{"compound": "MoRu3Si2", "space_group": "P4/mmm", "method": "PBEsol", "average DOS within approximately ±0.2 eV of the Fermi level [states/eV per atom]": 0.418}
{"compound": "BaIn5Rh2", "system": "(010) film, ≈8-Å-thick layer with the outermost In substituted by Zn, indices in the ordered crystal's lattice basis", "method": "PBEsol", "average DOS within approximately ±0.2 eV of the Fermi level [states/eV per atom]": 0.624}
{"compound": "FeCoNi", "system": "(001) film, about 11 Å thick (on the ordered crystal's own axes), with Cu for the outermost Fe", "method": "r2SCAN", "average DOS within approximately ±0.2 eV of the Fermi level [states/eV per atom]": 0.833, "spin polarization near the Fermi level [%]": -62.63, "max. atomic spin moment ms [μB]": 2.821}
{"compound": "Ge2PdY2", "space_group": "#127", "method": "optB88-vdW", "average DOS within approximately ±0.2 eV of the Fermi level [states/eV per atom]": 0.634}
{"compound": "AgAl2Au2Ca", "space_group": "#164", "system": "(11-20) face, film thickness 6.6 Å", "method": "rMS-RPBEl", "average DOS within approximately ±0.2 eV of the Fermi level [states/eV per atom]": 0.466}
{"compound": "RuCoNi", "space_group": "C2/m", "system": "(100) surface, 10.5 Å film", "method": "r2SCAN", "average DOS within approximately ±0.2 eV of the Fermi level [states/eV per atom]": 1.114, "spin polarization near the Fermi level [%]": -5.31, "max. atomic spin moment ms [μB]": 2.059}
{"compound": "AlIn3P4", "space_group": "#166", "method": "MS-PBEl", "average DOS within approximately ±0.2 eV of the Fermi level [states/eV per atom]": 0.461}
{"compound": "MgPt2Si2", "space_group": "#12", "system": "(0 1 0) face, film thickness 3.4 Å", "method": "PBEsol", "average DOS within approximately ±0.2 eV of the Fermi level [states/eV per atom]": 0.618}